rutile ruthenium oxide, under +5.4% shear between [110] and [001] / r2SCAN / mean distance to the nearest neighbour: 1.936 Å / shortest distance from O to its first shell of neighbours: 1.934 Å / longest distance from O to its first shell of neighbours: 2.005 Å
Ca2Rh3Zn in R-3m / HSE06 / elastic constant C33: 193.6 GPa / elastic constant C44: 34.38 GPa / Poisson's ratio (Hill average): 0.326 / longitudinal speed of sound in a polycrystal: 4.876 km/s / transverse speed of sound in a polycrystal: 2.477 km/s / elastic Debye temperature: 316.9 K
inverse Heusler Mn2FeGa in F-43m / r2SCAN (remark: doubtful) / lowest optical phonon at the zone centre (negative if imaginary): 191.9 cm⁻¹
β-gallium monosulfide in P6_3/mmc, +1% axial strain in the [11-20] direction / optB88-vdW (remark: without LO-TO splitting) / top optical phonon: 354 cm-1; vs experimental value: unstrained GaS (β, P63/mmc): highest zone-centre phonon = 360.6 cm⁻¹ (single crystal, 298 K, A1g, highest Raman-active mode, Raman scattering)
GaAl3P2As2 in Pmm2, under an applied pressure of 6 GPa / GFN1-xTB (tight binding) / volume: 20.3 Å³/atom
Ir4NiSi2 in R-3m, (0001) biaxial strain, ε = +4.5% / r2SCAN / density of states within about 0.2 eV of the Fermi level: 0.625 states/eV per atom / energy relative to the unstrained cell: 77.87 meV/atom / mean in-plane stress, positive in tension: 19.07 GPa
Ba2LiO3 in Immm / PBEsol / elastic Debye temperature: 229.8 K
TaNi5 in Cmmm, (001) biaxial strain, ε = -2.25% / r2SCAN (remark: without LO-TO splitting) / top optical phonon: 291 cm-1
Na2InAsI6 in R3 / PBEsol (remark: without LO-TO splitting) / top optical phonon: 156 cm-1
TiRhIrIn in F-43m / PBEsol (remark: doubtful: the cell is unstable against strain in DFT) / elastic constant C11: 142.8 GPa / elastic constant C12: 248.7 GPa / elastic constant C44: 75.97 GPa
Ba2AuN in R3m / DD-PBE0 / calculated smallest direct gap: 1.347 eV
GaAl2As2Sb in Imm2, (010) biaxial strain, ε = +2.4% / r2SCAN / calculated band gap: 1.31 eV